Calculated properties

formula & system & theory & Co–O(carboxyl) Wiberg bond index & bond order (Wiberg) between Co and the ligand alcohol OH & Co–O$_w$ Wiberg bond index (min) & greatest Co–O$_w$ Wiberg index among the water ligands \\
\hline
[Co(C$_4$H$_5$O$_6$)(H$_2$O)$_4$]²⁺ in aqueous solution & octahedral, singlet, ligand bound by 1 alcohol OH and 1 carboxyl O, protonated at alcohol O, carboxyl O and coordinated alcohol O; ligand, in any protonation state: L-tartrate & ωB97M-V/SMD//B3LYP-D4 with no outer waters & 0.48 & 0.34 & 0.30 & 0.37 \\